First-principles data

Formula  Space group  System  Method  Remark  Result  expt.
Mg5ZnO6  P-4m2  -  r2SCAN  -  mean lattice thermal conductivity at 300 K 27.48 W/(m K); lattice thermal conductivity across the c axis at 300 K 26.32 W/(m K); lattice thermal conductivity along the c axis at 300 K 29.80 W/(m K); mean lattice thermal conductivity at 300 K with a single isotope of each element 28.92 W/(m K)  -
SrNiGe3  I4mm  -  PBEsol  -  density of states within about 0.2 eV of the Fermi level 0.330 states/eV per atom; shear modulus (Hill average) 45.29 GPa; Young's modulus (Hill average) 115.4 GPa; elastic constant C11 134.1 GPa; elastic constant C12 60.02 GPa; elastic constant C13 59.00 GPa  -
ZnSb2Se  R3m  in the ZnSb2Te lattice  r²SCAN+D3(BJ)  without LO-TO splitting  highest zone-center phonon 198 cm-1  -
ordered Mg0.25Zn0.75S  P-43m  ε_biax = -1.5% in the (001) plane  OFR2  -  energy relative to the unstrained cell 2.100 meV/atom; mean in-plane stress, positive in tension -1.440 GPa  -
trichromium silicide  Pm-3n  -  PBEsol  -  formation energy -0.40 eV/atom  formation enthalpy -141.5 kJ/mol, or -0.3666 eV/atom (298 K)
Li2RaSiS4  I-42m  -  PBEsol  -  electron effective mass 0.44 m_e  -
BiN2F5  Immm  in the SbN2F5 lattice  HSE06+D3(BJ)  without LO-TO splitting  highest zone-center phonon 2481 cm-1  -
ordered Sn0.5Si0.5O2  P6_3  -  HSE06+BSE  -  binding energy of the lowest direct exciton 1.663 eV; energy of the lowest bright exciton 3.981 eV; refractive index at 589 nm with excitons 1.599  -